## Sn$_{3}$GeO$_{8}$ in Cmmm, antimony-for-tin substitution (SbSn) (site 2 of 2), 1 out of 6
PBEsol results
unit cell dimension a: 6.639 Å
cell parameter along the b axis: 6.677 Å
cell parameter along the c axis: 6.319 Å
mean dopant–neighbour distance over the 6 closest atoms: 2.065 Å
relative change in volume per atom: 1.613 %

## alpha-molybdenum ditelluride, two-dimensional structure, 3 ML
LDA results
electron effective mass m*: 0.52 m_e

## Sn$_{2}$Pt$_{2}$S$_{7}$Se in P3m1, neutral vacancy on the tin sublattice (VSn) (next to 6 S), supercell size: 36 atoms
PBE+D3(BJ) results
remark: doubtful: the moment doesn't fit the electron count, so bands are partly filled on this k-mesh
net μ$_{spin}$ per cell: 0.875 μB
largest single-site spin moment (m$_{max}$): 0.079 μB

## Sc$_{2}$TiSiO$_{7}$ in Cm, (010) surface plane, slab thickness = 4.3 Å
PBEsol results
VBM depth below vacuum: 5.3 eV

## 3R-gallium selenide, two-dimensional structure, 3 ML
PBE+D3(BJ) results
VBM depth below vacuum: 5.3 eV
experiment: GaSe (phase not stated): ionisation energy = 5.4 eV

## GeSb2STe3 in R3m
rev-vdW-DF2 results
unit cell dimension a: 4.180 Å
cell parameter along the c axis: 40.27 Å
D$_{calc}$: 5.978 g/cc
average nearest-neighbour interatomic distance: 2.896 Å
avg. interlayer spacing: 13.42 Å

## GaAlSe$_{3}$ in R3c
PBE results
V/N: 22 Å^3/atom

## TiNbCN in R3m
SevenNet-0 (machine-learned potential) results
enthalpy of formation: -1.1 eV atom⁻¹

## TiMo in Cmmm
r2SCAN results
mean density of states in a window of roughly ±0.4 eV centred on E$_{F}$: 1.017 states/eV per atom

## Ga$_{4}$P$_{2}$AsSb in R3m, (11$\bar{2}$0) surface plane, slab thickness = 6.0 Å
PBEsol results
EA: 4.9 eV

## Ge2SnSiO8 in Pm
MACE-MPA-0+D3(BJ) (machine-learned potential) results
enthalpy of formation: -2.1 eV atom⁻¹

## PdNiGe$_{2}$ in Pmn2$_{1}$, (100) surface plane, slab thickness = 7.1 Å
PBE results
WF: 4.5 eV